According to r²SCAN with semicore states, an O atom (bonded to 1 In, 1 Ga and 1 Zn at 1.83 to 2.11 Å) (the lower in coupling of 2 such) in low-density non-crystalline InGaZnO4 (mass density 5.53 g/cm³) (pristine, quenched model 4) (remark: such values missed their lab check; a learned potential made the glass) has a quadrupole coupling C_Q of ¹⁷O of 4.36 MHz.